Calculations on an O atom (bonded to 3 Zn; 2.64 Å from the defect) at an O vacancy holding one H (charge -1; as H on metal; the missing O was bonded to 1 Ga and 3 Zn; nearest metals Zn at 1.3 Å, Ga at 1.7 Å, Zn at 2.0 Å, Zn at 2.1 Å and Zn at 3.2 Å) in amorphous gallium-zinc oxide (1:2 Ga:Zn) with HSE06 on r2SCAN geometries (remark: such values missed their lab check; a learned potential made the glass; it may ionize in a larger cell; metals trap two of the electrons, and in HSE06 such forms are almost never as stable as charge +1) yield an electric quadrupole coupling constant C_Q of the O-17 nucleus of 5.26 MHz.
With rev-vdW-DF2, we obtain for the band of the skeletal bend at Hf bonded to three N and S (mixed with the skeletal bend at N bonded to two C and Hf; torsion of CH3 bonded to N; one mode per cell) at the reacting site after the step S-H* + Hf(NMe2)4 → S-Hf(NMe2)3* + HNMe2 on Ge(100)-2×1 saturated with one SH and one H per dimer (SH groups aligned on one side of the row) (1.3 nm² cell) (remark: the product may have lower forms) an ω_harm of 312 cm⁻¹.
With r2SCAN+rVV10, we obtain for an O vacancy near the nitrided SiO2/4H-SiC interface (polar faces) (5.6 Å into the amorphous SiO2 from interface 1, the Si face, (0001), of 4H-SiC against nitrided SiO2, total charge 0, reaction: Si-Si + HF → Si-F + H-Si) (remark: one path at one site in one model; may include a change elsewhere in the stack; not checked against measurements) a reaction energy of -2.64 eV.
Calculations on an O atom (bonded to 1 In and 2 Ga; 2.65 Å from the defect) at interstitial H (charge -1; as H on metal; nearest metals Ga at 1.5 Å, Ga at 2.4 Å, Ga at 2.8 Å, Ga at 3.1 Å and Ga at 3.3 Å) in a-InGaZnO (In:Ga:Zn = 2:3:1) with r2SCAN (remark: not checked against measurements; a learned potential made the glass; usually not the lowest form at this charge; includes a lasting rearrangement of the glass; without the cell's charged background, about 0.2 eV higher per unit of positive charge; with the core hole its sign may differ) yield an initial-state contribution to the O 1s binding energy shift from the average over O atoms in the defect-free film of -0.25 eV and an O 1s BE shift (initial state only, same atom, defective minus pristine) of -0.02 eV.
With r2SCAN, we obtain for a Ga atom (bonded to 5 O; 3.67 Å from the defect) at an O vacancy (charge +2; the missing O was bonded to 1 In and 2 Ga; nearest metals Ga at 2.5 Å, In at 2.7 Å, In at 3.4 Å, Ga at 3.6 Å and Ga at 3.7 Å) in amorphous In-Ga oxide (In:Ga = 1:5) (remark: not checked against measurements; a learned potential made the glass; includes a lasting rearrangement of the glass; without the cell's charged background, about 0.2 eV higher per unit of positive charge; with the core hole its sign may differ) an initial-state contribution to the Ga 1s binding energy shift from the average over Ga atoms in the defect-free film of -0.05 eV and a Ga 1s BE shift (initial state only, same atom, defective minus pristine) of -0.11 eV.
Calculations on the complex formed by a vacant oxygen site and a vacant oxygen site in zircon-type ZrSiO4 (charge -2, atom: O with 1 Si at 1.59 Å and 1 Zr at 2.02 Å, 4.3 Å from the defect) with PBEsol ΔSCF on r2SCAN geometries (remark: such values missed their lab check) yield a ΔBE(O 1s) vs. defect-free bulk of -1.20 eV.
Calculations on a C atom (bonded to 3 H and N; one of 8 alike) of intact adsorbed Hf(NMe2)4 on bare β-Si3N4(10-10) (coverage 0.76 per nm²) with r2SCAN+rVV10 (remark: at best metastable, as a reacted form is lower; a bond of the surface opens) yield a distance from C to its nearest bonded H neighbour of 1.09 angstrom, a max. C-H bond distance of 1.10 angstrom, a bond length d(C-N) of 1.45 angstrom and a height h above the top non-H atom of the adsorbate-free slab of 5.3 angstrom.
Calculations on the complex formed by zirconium-site tantalum and zirconium-site gallium in monoclinic ZrO2 (charge -1, spin 1/2, about C1 symmetry, nucleus: Zr with 7 O at 2.06 to 2.33 Å, 3.27 Å from the atom with the most spin) with HSE06 (remark: hardly checked against measurements for such a metal; the isotropic part lacks core polarization) yield a b(⁹¹Zr) (axial hf coupling, A∥ = a + 2b) of 1.70 MHz.
With r2SCAN, we obtain for a Ga atom (bonded to 4 O; 3.95 Å from the defect) at interstitial H (charge -1; as H on metal; nearest metals In at 1.8 Å, In at 1.9 Å, Ga at 2.8 Å, In at 3.1 Å and In at 3.4 Å) in amorphous In-Ga oxide (In:Ga = 3:1) (remark: not checked against measurements; a learned potential made the glass; usually not the lowest form at this charge; without the cell's charged background, about 0.2 eV higher per unit of positive charge; with the core hole its sign may differ) an initial-state contribution to the Ga 1s binding energy shift from the average over Ga atoms in the defect-free film of 0.17 eV and a Ga 1s BE shift (initial state only, same atom, defective minus pristine) of 0.00 eV.
Calculations on oxygen-site nitrogen in ZrHfO4 (Pc) (on the O site with 2 Hf + 2 Zr neighbours at a mean 2.19 Å, and after taking an electron on the O site with 2 Hf + 2 Zr neighbours at a mean 2.19 Å, net spin 0 μB at charge +5 and 1 μB at charge +4, in a metastable form at charge +4) with r2SCAN (remark: it has rearranged away from the named sites; one charge is never the lowest (negative U); an unsure charge correction; a lower structure may be missing; this method missed its lab check) yield a (5+/4+) level relative to the valence band maximum of 0.10 eV and a (5+/4+) level's depth below the conduction band minimum of 4.37 eV.
Calculations on SiH2I2* → SiHI2* + H* on Si-terminated C54-TiSi2(111) with preadsorbed N(CH3)2 at 3.7 nm⁻² (1.36 nm² cell) with rev-vdW-DF2 (remark: this method missed its lab check on clean surfaces' barriers; it may split as it lands) yield a forward activation barrier from the adsorbed reactant of 1.01 eV.
Calculations on the transition state of the gas-phase oxidative addition Rh(Me-amd)(CO)2 + H2S → RhH(Me-amd)(SH)(CO)2 (singlet path; Me-amd: N,N'-dimethylacetamidinate) with ωB97X-D3(BJ) yield a magnitude of the imaginary vibrational frequency of 640 cm⁻¹ and a Σq_Hirshfeld (atoms of reactant 1) of 0.10 e.